Computed values

Compound; System; Functional; Remark; Result
H-terminated Si(100)-(2×1) with one H per dimer atom; reaction Si-H* + ZrI4 → Si-ZrI3* + HI (ligand exchange on a hydrogen-ended surface), slab area 1.18 nm² per cell; HSE06-D3(BJ)//r2SCAN+rVV10 with a ωB97M-V cluster correction; not checked against measurements; "energy barrier relative to the adsorbed reactants 1.91 eV; transition state energy ETS referenced to the non-interacting reactants 1.19 eV; ΔE‡_rev (adsorbed products → TS) 0.30 eV; maximum rise in energy from any state to a later one on the full reaction and desorption profile 1.91 eV"
a-Si3N4 (NH2 areal density = 4.3 nm⁻², NH areal density = 4.3 nm⁻²); etch step (*N)3SiF + HF(g) + HF(g) → (*N)2SiF2 + *NH + HF(g) (HF breaking the Si-N back bond, with a second HF as the proton's relay), at the Si atom initially bonded to one F (1.61 Å) and three N (1.74, 1.74, 1.75 Å), 1.74 Å bond cleaved, 1.16 nm² surface cell; RPBE//r2SCAN+rVV10; "r2SCAN+rVV10 missed its lab check on barriers; a barrierless path may exist; a higher saddle may lie on the way; a lower path may exist; a proton is already shared or passed in the adsorbed state; its edge-sharing tetrahedra may be unusually reactive; one patch of a glass that a learned potential made; one site of one small amorphous model; the surface is metastable, as it has a lower form"; activation barrier relative to the adsorbed reactants 2.17 eV
Ge(111), with one H on each top Ge atom; "etch step Br2(g) → Br (on a further Ge and a further Ge) + Br (on a further H), with the surface's Ge-Ge and Ge-H parted, which frees HBr (the first reaction of Br2 near the Ge-Ge back bond of (*Ge)GeBr3; once the site has reacted with 2 HBr), 1.25 nm² cell"; RPBE//r2SCAN+rVV10; "r2SCAN+rVV10 missed its lab check on barriers; a lower path may exist; another bond may react more easily; the saddle may be that of another motion"; "activation barrier relative to the adsorbed state 1.13 eV; apparent activation barrier relative to the separated reactants 1.25 eV; reverse reaction barrier 0.42 eV; max_(i<j) (Ej − Ei) along the reaction path 1.25 eV"
(101)-oriented alpha-cristobalite SiO2 with a silanol number of 4.9 OH/nm2 (all single silanols); "reaction B-O-H* + SiH3(NiPr2) → B-O-SiH3* + HNiPr2 (next cycle's ligand exchange; following O-H* + BCl3 → O-BCl2* + HCl and then O-BCl2* + H2O → O-BCl(OH)* + HCl and then O-BCl(OH)* + H2O → O-B(OH)2* + HCl; the grafted B is bonded to one O of the surface), slab area 1.63 nm² per cell"; HSE06-D3(BJ)//r2SCAN+rVV10; r2SCAN+rVV10 missed its lab check on barriers; "energy barrier relative to the adsorbed reactants 0.33 eV; transition state energy ETS referenced to the non-interacting reactants -0.46 eV; ΔE‡_rev (adsorbed products → TS) 0.46 eV; maximum rise in energy from any state to a later one on the full reaction and desorption profile 0.39 eV"